Calculated properties

According to DFT-PBEsol, the (010) surface of WMoGeSi3 (Amm2) (4.6 Å film) has a density of states within about 0.2 eV of the Fermi level of 0.690 states/eV per atom.

According to r²SCAN+D3(BJ), an isolated sheet of TaWS4 (Pm, monoclinic) (2-layer) has a cleavage energy of 0.53 J/m².